Computed values

With DFT (PBEsol), we obtain for NaBaLaBr6 (P3) an elastic constant C33 of 44.24 GPa, an elastic constant C44 of 19.20 GPa, a Poisson's ratio (Hill average) of 0.303, a longitudinal speed of sound in a polycrystal of 3.204 km/s, a transverse speed of sound in a polycrystal of 1.704 km/s and an elastic Debye temperature of 183.2 K.
With r2SCAN meta-GGA, we obtain for BaLa5S8 (I-4) an elastic constant C33 of 125.8 GPa, an elastic constant C44 of 31.97 GPa, a Poisson's ratio (Hill average) of 0.299, a longitudinal speed of sound in a polycrystal of 4.684 km/s, a transverse speed of sound in a polycrystal of 2.510 km/s and an elastic Debye temperature of 286.1 K.